Computed values

ωB97M-V//ωB97X-D3(BJ) run on gaseous BCl2(NEt2), name: dichloro(diethylamino)borane (remark: not checked against measurements; the ion is at best metastable; a dipole-bound anion wouldn't show in this basis) finished: EA_adiab = -0.76 eV
PBE0-D3(BJ)//ωB97X-D3(BJ) run on gaseous AlH2(NH2), name: amidodihydridoaluminium (remark: not checked against measurements; the ion is at best metastable) finished: EA_adiab = -0.05 eV, vertical detachment energy (VDE) of the anion = 0.57 eV
ωB97M-V//ωB97X-D3(BJ) run on gaseous ZrCpBr, name: bromo(cyclopentadienyl)zirconium (remark: not checked against measurements; a ground state's spin is unsure) finished: EA_adiab = 0.75 eV, vertical detachment energy (VDE) of the anion = 0.77 eV
CCSD(T)//ωB97X-D3(BJ) run on gaseous Si(iPr)Cl2, name: dichloro(isopropyl)silicon finished: EA_adiab = 2.28 eV
ωB97M-V//ωB97X-D3(BJ) run on gaseous SiCl(thf), name: chloro(tetrahydrofuran)silicon (remark: not checked against measurements) finished: AEA (anion consists of loosely bound fragments) = 0.64 eV
ωB97M-V//ωB97X-D3(BJ) run on gaseous Ge(allyl), name: (allyl)germanium (remark: not checked against measurements) finished: EA_adiab = 0.63 eV
B2GP-PLYP-D3(BJ)//ωB97X-D3(BJ) run on gaseous AlF(NH2)2, name: diamidofluoroaluminium (remark: not checked against measurements; the ion is at best metastable) finished: EA_adiab = -0.24 eV, vertical detachment energy (VDE) of the anion = 0.66 eV
r2SCAN-D4//ωB97X-D3(BJ) run on gaseous Nb(NMe2)4, name: tetrakis(dimethylamido)niobium (remark: not checked against measurements; a ground state's spin is unsure; the ion is at best metastable) finished: EA_adiab = -0.22 eV, vertical detachment energy (VDE) of the anion = 0.06 eV
ωB97M-V//ωB97X-D3(BJ) run on gaseous Cr(CO)5, name: pentacarbonylchromium (remark: not checked against measurements) finished: EA_adiab = 1.89 eV, vertical detachment energy (VDE) of the anion = 2.21 eV
r2SCAN-D4//ωB97X-D3(BJ) run on gaseous IrH2, name: iridium dihydride (remark: not checked against measurements; a ground state's spin is unsure) finished: EA_adiab = 0.91 eV, vertical detachment energy (VDE) of the anion = 0.90 eV
r2SCAN-D4//ωB97X-D3(BJ) run on gaseous Ir(C5Me5)(C2H4)2, name: bis(ethylene)(pentamethylcyclopentadienyl)iridium (remark: not checked against measurements; more diffuse functions might bind the anion more; the ion is at best metastable; a dipole-bound anion wouldn't show in this basis) finished: EA_adiab = -0.48 eV
ωB97M-V//ωB97X-D3(BJ) run on gaseous SiHFBrI, name: bromofluoroiodosilane (remark: not checked against measurements) finished: EA_adiab = 0.93 eV, vertical detachment energy (VDE) of the anion = 2.62 eV
ωB97M-V//ωB97X-D3(BJ) run on gaseous Ru(O2CH)2, name: bis(formato)ruthenium (remark: not checked against measurements; a ground state's spin is unsure) finished: EA_adiab = 1.43 eV, vertical detachment energy (VDE) of the anion = 1.50 eV
B2GP-PLYP-D3(BJ)//ωB97X-D3(BJ) run on gaseous Ta(NMe2)5, name: pentakis(dimethylamido)tantalum (PDMAT) (remark: not checked against measurements; the ion is at best metastable) finished: EA_adiab = -0.37 eV, vertical detachment energy (VDE) of the anion = 0.13 eV
ωB97M-V//ωB97X-D3(BJ) run on gaseous AlMe(OH)2, name: dihydroxo(methyl)aluminium (remark: not checked against measurements; the ion is at best metastable) finished: EA_adiab = -0.18 eV, vertical detachment energy (VDE) of the anion = 0.59 eV
PBE0-D3(BJ)//ωB97X-D3(BJ) run on gaseous SeF2, name: selenium difluoride (remark: this method's mean absolute error is over its lab check's limit) finished: EA_adiab = 2.16 eV